First-principles data

adlayer of MeCp on Al-terminated D023-ZrAl3(110), periodic surface cell of 2.45 square nanometres / optB88-vdW//rev-vdW-DF2 (remark: not checked against measurements; lies above a mixture of thinner and denser layers in rev-vdW-DF2) / mean energy of formation per adsorbate from CH₄(g) and H₂(g) at 3.3 per nm²: 5.52 eV